DFT results

Formula  Symmetry  Case  observed  Theory  νH  Isotropic aggregate VP [km/s]  Polycrystalline transverse sound velocity [km/s]  Elastic Debye temperature θD [K]
TaMo  Fd-3m  same cell size and shape as WMo  -  rev-vdW-DF2  0.355  5.297  2.509  334.5
cubic perovskite sodium tantalate  -  -  -  DFT-LDA  0.270  7.392  4.147  598.7
Hf3NbN  Pm-3m  -  -  DFT (PBEsol)  0.269  4.939  2.775  357.0
PtCoAl  P-62m  -  -  r2SCAN meta-GGA  0.386  4.483  1.931  273.0
NbPd7  Fm-3m  at 3 GPa  -  r2SCAN meta-GGA  0.337  5.277  2.619  355.3
LiAg2  Fd-3m  -  -  DFT (PBEsol)  0.314  3.971  2.068  259.6
KHgCl3  Pm-3m  -  -  DFT (PBEsol)  0.372  3.421  1.543  169.6
Ru3GaC  Pm-3m  same cell size and shape as Co3GaC  -  HSE06 hybrid DFT  0.310  9.559  5.015  777.7
BaGaO3  Pm-3m  -  -  DFT-LDA  0.353  5.642  2.692  390.9
potassium hexaboride (KB6)  Pm-3m  -  -  N12  0.175  10.78  6.765  1011
MgHg3Te4  P-43m  -  -  r2SCAN meta-GGA  0.344  2.928  1.429  146.0
CaLa2O4  Fd-3m  on the lattice of CaY2O4  -  HSE06 hybrid DFT  0.459  5.975  1.648  223.3
rock salt barium sulfide  -  -  -  DFT (PBEsol)  0.260  4.309  2.454  255.7
iridium disulfide (IrS2)  Pa-3  -  -  HSE06 hybrid DFT  0.281  5.907  3.259  436.0
Cd3SbI3  Pm-3m  -  -  DFT (PBEsol)  0.323  3.142  1.606  170.1
BTO (BaTiO3)  Pm-3m  at 12 gigapascals  BaTiO3 (P4mm) at ambient pressure: Poisson's ratio = 0.3 (ceramic, poled, 5.55 g/cm3), longitudinal speed of sound = 5.5 km/s (sample density 5.6 g/cm3), transverse speed of sound = 3.03 km/s (293 K, sample density 5.5 g/cm3)  DFT (PBEsol)  0.252  7.965  4.589  666.0